First-principles data

[MoCl(OH)₃(H₂O)₂]- (solvent: water), octahedral, S = 3/2 by B3LYP-D4/C-PCM with no outer waters (remark: a structure keeps a stray imaginary mode) => Mo–Cl bond length 2.540 Å, d_min(Mo–OH) 2.056 Å, maximum Mo–OH bond distance 2.064 Å, shortest Mo–O(water) distance 2.269 Å, max. molybdenum–water bond length r(Mo–Ow) 2.276 Å
[MoCl(OH)₄(H₂O)]- (solvent: water), distorted octahedral, triplet by B3LYP-D4/C-PCM with no outer waters => Mo–Cl bond length 2.505 Å, d_min(Mo–OH) 1.931 Å, maximum Mo–OH bond distance 2.032 Å, Mo–OH2 bond length 2.349 Å